Computed values

According to r2SCAN+rVV10, Y₂SiTe [R3̄m] has a crystallographic density Dx of 5.08 g/cm³, an E_hull (compound itself excluded from the hull) of 17 meV/atom, a cohesive energy of the solid of 5.31 eV atom⁻¹ and a total DOS at the Fermi energy of 0.12 per eV per atom.